Formula  Symmetry  Case  Method  V/N [Å³/atom]
Cs2LiTlCl6  Fm-3m, No. 225  +1% biaxial strain in the (001) plane  PBEsol  28
CsKAg2O4  C2, No. 5  -2% biaxial strain in the (001) plane  r2SCAN+D3(BJ)  21
LiZn2GaS4  I-42m, No. 121  -  r2SCAN+D4  19
RbCsPtC2  P3m1, No. 156  -  rSCAN  28
CaAsS3  R-3, No. 148  -  HSE06+D3  26
CuGaSn  F-43m, No. 216  -  LDA  18
Hf3ZrCN3  Pmmm, No. 47  -  PBEsol  12
Sb4BNAs4  I-4, No. 82  -  MACE-MPA-0 (machine-learned potential)  24
Ca8SeSTe6  Pmm2, No. 25  -  PET-MAD-S 1.6 (machine-learned potential)  37
scandium bromide (ScBr3)  Pm-3m, No. 221  -  PBEsol  36
Zr3Se2S  R32, No. 155  -  HSE06  19
Cu2HgGeS2Te2  C2  -1% biaxial strain in the (010) plane  LDA  23